{"compound": "cubic YVNi4", "space_group": "F-43m, #216", "method": "DFT (PBEsol)", "remark": "not the ground state", "net moment [μB/atom]": 0.39}
{"compound": "orthorhombic MnFe8Ni3", "space_group": "Pmmm, #47", "method": "PBEsol+SOC", "net moment [μB/atom]": 2.17}
{"compound": "triclinic ZnCuMo2O8", "space_group": "P-1, #2", "system": "at 8 GPa", "method": "r2SCAN meta-GGA", "net moment [μB/atom]": 0.08}
{"compound": "tetragonal MnPd2Pt9", "space_group": "P4/mmm, #123", "method": "PBEsol+SOC", "remark": "doubtful", "net moment [μB/atom]": 0.35}
{"compound": "ferberite (iron(II) tungstate)", "method": "r2SCAN meta-GGA", "net moment [μB/atom]": 0.67}
{"compound": "rhombohedral NaLi2MoF6", "space_group": "R-3, #148", "method": "BLYP", "net moment [μB/atom]": 0.30}
{"compound": "cubic Ba2CoUO6", "space_group": "Fm-3m, #225", "method": "r2SCAN meta-GGA", "net moment [μB/atom]": 0.30}
{"compound": "hexagonal KTiCl3", "space_group": "P63/mmc, #194", "method": "TM", "remark": "doubtful", "net moment [μB/atom]": 0.23}
{"compound": "tetragonal LiMnBi", "space_group": "P4/nmm, #129", "method": "r2SCAN meta-GGA", "remark": "not the ground state", "net moment [μB/atom]": 1.64}
{"compound": "monoclinic CuP2CrSe6", "space_group": "C2, #5", "method": "rev-vdW-DF2", "net moment [μB/atom]": 0.30}
{"compound": "FeGe2SeTe2", "space_group": "C2/m", "method": "TM", "remark": "doubtful: the cell's symmetry or starting geometry may have kept it from a lower structure", "net moment [μB/atom]": 0.00}
{"compound": "rhombohedral Ru5Al2", "space_group": "R-3m, #166", "method": "mBEEF", "net moment [μB/atom]": 0.29}
{"compound": "Heusler MnCo2Sb", "method": "r2SCAN meta-GGA", "net moment [μB/atom]": 1.50}
{"compound": "rhombohedral Ca2FeRh3", "space_group": "R-3m, #166", "method": "N12", "remark": "not the ground state", "net moment [μB/atom]": 0.00}
{"compound": "trigonal SrRuFeO6", "space_group": "P-31c, #163", "system": "-4.5% biaxial strain in the (0001) plane, other dimensions held", "method": "mBEEF", "net moment [μB/atom]": 0.67}
{"compound": "tetragonal TiLiAu", "space_group": "I4mm, #107", "method": "DFT (PBEsol)", "remark": "not the ground state", "net moment [μB/atom]": 0.22}
{"compound": "HfFe2In", "space_group": "P4/mmm", "method": "DFT (PBEsol)", "net moment [μB/atom]": 0.25}
{"compound": "monoclinic FeCo2Pt4Ni", "space_group": "P2/m, #10", "system": "+0.5% biaxial strain in the (100) plane", "method": "r2SCAN meta-GGA", "net moment [μB/atom]": 1.22}
{"compound": "trigonal CaMgCo2Si2", "space_group": "P-3m1, #164", "system": "at 9 GPa", "method": "r2SCAN meta-GGA", "net moment [μB/atom]": 0.17}
{"compound": "PbMn2Cl6", "space_group": "P-31m", "system": "+2% uniaxial strain along [0001], other dimensions held", "method": "DFT-LDA", "net moment [μB/atom]": 1.11}
{"compound": "tetragonal UFeGa5", "space_group": "I4/mmm, #139", "method": "DFT-LDA", "remark": "doubtful: the cells may differ in a second way, such as a distortion that only some of them made, so their differences needn't come from the stated change", "net moment [μB/atom]": 0.01}
{"compound": "cubic Ba2IrNiO6", "space_group": "Fm-3m, #225", "method": "vdW-DF", "net moment [μB/atom]": 0.50}
{"compound": "tetragonal FePdCu2", "space_group": "I-4m2, #119", "system": "spins parallel", "method": "HISS", "net moment [μB/atom]": 0.89}
{"compound": "orthorhombic KUCuS3", "space_group": "Cmcm, #63", "method": "HSE06 hybrid DFT", "net moment [μB/atom]": 0.33}